Computed values

[r2SCAN] LaAgOTe (P4/nmm), at 300 kelvin: phonon thermal conductivity = 1.4 W m⁻¹ K⁻¹, lattice thermal conductivity κ_l in the absence of isotopic disorder = 1.4 W m⁻¹ K⁻¹, lattice thermal conductivity at a crystallite size of 100 nm = 1.2 W m⁻¹ K⁻¹, phonon thermal diffusivity = 0.80 mm²/s, constant-volume heat capacity = 1.73 MJ/(m³ K), anharmonic linewidth/frequency (heat-capacity-weighted, %) = 7.2
[r2SCAN] La2PtO4 (Cmce), at 600 K: phonon thermal conductivity = 3.6 W m⁻¹ K⁻¹, lattice thermal conductivity κ_l in the absence of isotopic disorder = 3.6 W m⁻¹ K⁻¹, lattice thermal conductivity at a crystallite size of 100 nm = 3.1 W m⁻¹ K⁻¹, phonon thermal diffusivity = 1.4 mm²/s, constant-volume heat capacity = 2.59 MJ/(m³ K), anharmonic linewidth/frequency (heat-capacity-weighted, %) = 7.4
[r2SCAN] La2SnS5 (Pbam), at 600 K: phonon thermal conductivity = 1.2 W m⁻¹ K⁻¹, lattice thermal conductivity κ_l in the absence of isotopic disorder = 1.2 W m⁻¹ K⁻¹, lattice thermal conductivity at a crystallite size of 100 nm = 1.0 W m⁻¹ K⁻¹, phonon thermal diffusivity = 0.65 mm²/s, constant-volume heat capacity = 1.78 MJ/(m³ K), anharmonic linewidth/frequency (heat-capacity-weighted, %) = 5.3
[r2SCAN+rVV10] BPS4 (I222), at 600 K: κ_lat (a axis) = 14 W m⁻¹ K⁻¹
[r2SCAN] NaCe3GeS7 (P6_3), at 300 kelvin: κ_lat (a axis) = 1.7 W m⁻¹ K⁻¹, lattice contribution to the b-axis thermal conductivity = 1.7 W m⁻¹ K⁻¹, LTC along the c-axis = 2.4 W m⁻¹ K⁻¹
[r2SCAN+rVV10] CsLaCdTe3 (Cmcm), at 300 kelvin: κ_lat (a axis) = 1.3 W m⁻¹ K⁻¹, lattice contribution to the b-axis thermal conductivity = 0.38 W m⁻¹ K⁻¹, LTC along the c-axis = 0.84 W m⁻¹ K⁻¹
[r2SCAN] La4VOSe6 (P6_3mc), at 300 kelvin: κ_lat (a axis) = 0.68 W m⁻¹ K⁻¹, lattice contribution to the b-axis thermal conductivity = 0.68 W m⁻¹ K⁻¹, LTC along the c-axis = 1.0 W m⁻¹ K⁻¹
[r2SCAN] Sc3Te2S2 (C2/m), at 600 kelvin (remark: metallic, and in good metals electrons carry most of the heat; the lattice part leaves out scattering by electrons, so may be too high): κ_lat (a axis) = 2.6 W m⁻¹ K⁻¹, lattice contribution to the b-axis thermal conductivity = 3.4 W m⁻¹ K⁻¹, LTC along the c-axis = 2.5 W m⁻¹ K⁻¹
[r2SCAN] RbPbIO6 (P6322), at 300 K: κ_lat (a axis) = 3.5 W m⁻¹ K⁻¹, lattice contribution to the b-axis thermal conductivity = 3.5 W m⁻¹ K⁻¹, LTC along the c-axis = 0.85 W m⁻¹ K⁻¹
[r2SCAN] LBO (LiB3O5) (Pna21), at 600 K: phonon thermal conductivity = 3.3 W m⁻¹ K⁻¹, lattice thermal conductivity κ_l in the absence of isotopic disorder = 3.4 W m⁻¹ K⁻¹, lattice thermal conductivity at a crystallite size of 100 nm = 3.0 W m⁻¹ K⁻¹, phonon thermal diffusivity = 0.91 mm²/s, constant-volume heat capacity = 3.67 MJ/(m³ K), anharmonic linewidth/frequency (heat-capacity-weighted, %) = 3.5
[r2SCAN] Zn5TeSe4 (I-4m2), at 300 kelvin: κ_lat (a axis) = 13 W m⁻¹ K⁻¹, lattice contribution to the b-axis thermal conductivity = 13 W m⁻¹ K⁻¹, LTC along the c-axis = 8.6 W m⁻¹ K⁻¹
[r2SCAN+U] marinite Li2Fe(SO4)2, at 300 kelvin: phonon thermal conductivity = 2.3 W m⁻¹ K⁻¹, lattice thermal conductivity κ_l in the absence of isotopic disorder = 2.3 W m⁻¹ K⁻¹, lattice thermal conductivity at a crystallite size of 100 nm = 2.0 W m⁻¹ K⁻¹, phonon thermal diffusivity = 1.0 mm²/s, constant-volume heat capacity = 2.29 MJ/(m³ K), anharmonic linewidth/frequency (heat-capacity-weighted, %) = 3.4
[r2SCAN] Sr2TcO4 (I4/mmm), at 300 kelvin: phonon thermal conductivity = 5.9 W m⁻¹ K⁻¹, lattice thermal conductivity κ_l in the absence of isotopic disorder = 5.9 W m⁻¹ K⁻¹, lattice thermal conductivity at a crystallite size of 100 nm = 4.2 W m⁻¹ K⁻¹, phonon thermal diffusivity = 2.4 mm²/s, constant-volume heat capacity = 2.44 MJ/(m³ K), anharmonic linewidth/frequency (heat-capacity-weighted, %) = 2.7
[r2SCAN+rVV10] RbTmS2 (R-3m), at 600 K: κ_lat (a axis) = 2.6 W m⁻¹ K⁻¹, lattice contribution to the b-axis thermal conductivity = 2.6 W m⁻¹ K⁻¹, LTC along the c-axis = 1.5 W m⁻¹ K⁻¹
[r2SCAN] Ba3P3N7 (P2/c), at 300 kelvin: κ_lat (a axis) = 6.8 W m⁻¹ K⁻¹, lattice contribution to the b-axis thermal conductivity = 3.5 W m⁻¹ K⁻¹, LTC along the c-axis = 8.9 W m⁻¹ K⁻¹
[r2SCAN+U] columbite-type NiV2O6, at 600 kelvin: phonon thermal conductivity = 3.4 W m⁻¹ K⁻¹, lattice thermal conductivity κ_l in the absence of isotopic disorder = 3.4 W m⁻¹ K⁻¹, lattice thermal conductivity at a crystallite size of 100 nm = 3.0 W m⁻¹ K⁻¹, phonon thermal diffusivity = 0.88 mm²/s, constant-volume heat capacity = 3.83 MJ/(m³ K), anharmonic linewidth/frequency (heat-capacity-weighted, %) = 4.6
[r2SCAN+U] SrMn4O8 (C2/m), at 600 K: κ_lat (a axis) = 4.6 W m⁻¹ K⁻¹, lattice contribution to the b-axis thermal conductivity = 9.4 W m⁻¹ K⁻¹, LTC along the c-axis = 3.2 W m⁻¹ K⁻¹
[r2SCAN+rVV10] TmOI (P4/nmm), at 300 K: phonon thermal conductivity = 6.0 W m⁻¹ K⁻¹, lattice thermal conductivity κ_l in the absence of isotopic disorder = 6.0 W m⁻¹ K⁻¹, lattice thermal conductivity at a crystallite size of 100 nm = 4.4 W m⁻¹ K⁻¹, phonon thermal diffusivity = 3.7 mm²/s, constant-volume heat capacity = 1.60 MJ/(m³ K), anharmonic linewidth/frequency (heat-capacity-weighted, %) = 1.7
[r2SCAN] BaMg3GeN4 (Cm), at 600 kelvin: phonon thermal conductivity = 3.4 W m⁻¹ K⁻¹, lattice thermal conductivity κ_l in the absence of isotopic disorder = 3.4 W m⁻¹ K⁻¹, lattice thermal conductivity at a crystallite size of 100 nm = 2.7 W m⁻¹ K⁻¹, phonon thermal diffusivity = 1.2 mm²/s, constant-volume heat capacity = 2.81 MJ/(m³ K), anharmonic linewidth/frequency (heat-capacity-weighted, %) = 3.2
[r2SCAN] ScGaO3 (C2/c), at 600 K: phonon thermal conductivity = 7.1 W m⁻¹ K⁻¹, lattice thermal conductivity κ_l in the absence of isotopic disorder = 7.1 W m⁻¹ K⁻¹, lattice thermal conductivity at a crystallite size of 100 nm = 4.9 W m⁻¹ K⁻¹, phonon thermal diffusivity = 2.2 mm²/s, constant-volume heat capacity = 3.24 MJ/(m³ K), anharmonic linewidth/frequency (heat-capacity-weighted, %) = 2.5
[r2SCAN] La4CuO7 (C2/m), at 300 kelvin: κ_lat (a axis) = 4.3 W m⁻¹ K⁻¹, lattice contribution to the b-axis thermal conductivity = 4.5 W m⁻¹ K⁻¹, LTC along the c-axis = 3.5 W m⁻¹ K⁻¹
[r2SCAN] PdPtS2 (Pmmm), at 600 kelvin: κ_lat (a axis) = 20 W m⁻¹ K⁻¹, lattice contribution to the b-axis thermal conductivity = 31 W m⁻¹ K⁻¹, LTC along the c-axis = 19 W m⁻¹ K⁻¹
[r2SCAN+U] CuMgCoO4 (Imma), at 600 kelvin: κ_lat (a axis) = 18 W m⁻¹ K⁻¹, lattice contribution to the b-axis thermal conductivity = 17 W m⁻¹ K⁻¹, LTC along the c-axis = 17 W m⁻¹ K⁻¹
[r2SCAN] SmTaO4 (P2/c), at 600 kelvin: κ_lat (a axis) = 4.2 W m⁻¹ K⁻¹, lattice contribution to the b-axis thermal conductivity = 3.0 W m⁻¹ K⁻¹, LTC along the c-axis = 4.2 W m⁻¹ K⁻¹